{"formula": "β-gallium(II) sulfide", "case": "sheet, 1 monolayer", "xc": "PBEsol+D3", "E_vac − E_CBM [eV]": 3.84}
{"formula": "monoclinic HfTaTe4", "sg": "P2/m", "case": "sheet, 1 monolayer", "xc": "PBE+D3(BJ)", "formation energy from the elements [eV atom⁻¹]": -0.40}